At the r²SCAN+rVV10 level, the etch step (*O)SiF3 + CHF3(g) → *OCHF2 + SiF4(g) (CHF3 breaking the last Si-O back bond; once the site has reacted with 1 HF) on a-SiO2 surface at a coverage of 4.1 F nm⁻² (scission of the 1.61 Å bond at the Si with starting bonds Si-F 1.56, 1.57, 1.57 Å and Si-O 1.61 Å, in-plane cell area 1.45 nm²) (remark: one edge is a state of the slab's back; one patch of a glass that a learned potential made; one site of one small amorphous model; the surface is metastable, as it has a lower form) shows a slab LUMO energy vs. vacuum after reaction, with any gas-phase product removed of -2.49 eV.
According to r²SCAN+rVV10, the etch step (*Ge)2(*GeH)GeH + H2O(g) + H2O(g) → (*Ge)(*GeH)GeH(OH) + *GeH + H2O(g) (H2O breaking the Ge-Ge back bond, with a second H2O as the proton's relay) on (2×1)-reconstructed Ge(100) surface with each dimer atom capped by a single H (lateral cell size: 1.28 nm²) (remark: its k-points omit Γ, so the gap may be too wide) has a slab LUMO energy vs. vacuum after reaction, with any gas-phase product removed of -3.84 eV.
According to r²SCAN+rVV10, the reaction Al(CH3)3(g) + H* → Al(CH3)2* + CH4(g) (exchange with a surface group; the two bonds swap partners) at a surface C atom on 4H-SiC(000-1) with hydrogen surface termination (computational cell spanning 0.98 nm^2) (remark: its k-points omit Γ, so the gap may be too wide) has an energy of the slab's lowest unoccupied state relative to the vacuum level after reaction and removal of any gas-phase product of -1.22 eV.
At the HSE06-D3(BJ)//r²SCAN+rVV10 level, the reaction N-SiH2(NEt2)* + NH2 → N-SiH(NEt2)* + NH3 (hydrogen abstraction by a radical; following N-H* + SiH2(NEt2)2 → N-SiH2(NEt2)* + HNEt2; the grafted Si is bonded to one NH of the surface) on β-Si3N4(0001) with 6.0 NH2 and 6.0 NH per nm² (1.50 nm² cell) shows an energy of the slab's lowest unoccupied state relative to the vacuum level after reaction and removal of any gas-phase product of -1.54 eV.
At the r²SCAN+rVV10 level, the reaction Si-H* + AlMe2(OiPr) → Si-AlMe(OiPr)* + CH4 (ligand exchange on a hydrogen-ended surface) on H-terminated Si(111) (one H per surface Si atom) (computational cell spanning 1.15 nm^2) (remark: its k-points omit Γ, so the gap may be too wide) shows an energy of the slab's lowest unoccupied state relative to the vacuum level after reaction and removal of any gas-phase product of -3.15 eV.
According to HSE06-D3(BJ)//r²SCAN+rVV10, the reaction F* + H* → HF(g) (recombinative desorption) at the two atoms of one dimer (Si-F and Ge-H) on silicon (001)-2x1 passivated with hydrogen except at the sites involved (computational cell spanning 2.36 nm^2) (remark: its k-points omit Γ, so the gap may be too wide) has an energy of the slab's lowest unoccupied state relative to the vacuum level after reaction and removal of any gas-phase product of -3.84 eV.